DFT results

Within HSE06, ordered In₀.₇₅Al₀.₂₅Sb (space group R3m) is found to have a calculated band gap of 0.68 eV.
ordered In₀.₂₅Ga₀.₇₅P₀.₇₅Sb₀.₂₅ (space group R3m) ((0001)-plane biaxial strain: +1%) was studied in r2SCAN+SOC, where its calculated band gap equals 0.00 eV.
Within HISS, Cu2 Fe1 I4 (space group I-42m) (remark: doubtful) is found to have a calculated band gap of 3.35 eV.
Within HSE06, CaMgSeS (space group Amm2) is found to have a calculated band gap of 3.56 eV.
Cs2InP (space group Amm2) was studied in HSE06, where its calculated band gap equals 0.71 eV.
Within DD-RSH-CAM, C2 F1 N1 O1 (space group P-1) is found to have a calculated band gap of 10.12 eV.
When Mg1 Te1 (phase not stated) at ambient pressure is measured, the band gap is 3.5 eV (approximate value). Mg1 Te1 (space group Fm-3m) (under 0.5 GPa) was studied in HSE06, where its calculated band gap equals 1.05 eV.
Within LDA, LaHg3Si (space group Fmm2) is found to have a calculated band gap of 0.00 eV.
Ca1 Sn1 Zn1 (space group P6₃mc) (under 0.5 GPa) was studied in MS2, where its calculated band gap equals 0.00 eV.
Al2 Ba1 Rh3 (space group P6/mmm) was studied in HSE06, where its calculated band gap equals 0.00 eV.
Al1 Ga2 (space group P4/mmm) was studied in WC, where its calculated band gap equals 0.00 eV.
Within HSE12s, As1 Ba1 Ga1 (space group P3m1) is found to have a calculated band gap of 0.46 eV.